cubic Fe21Pb2Ge6 (Fm-3m) / PBE / net moment: 1.68 μB per atom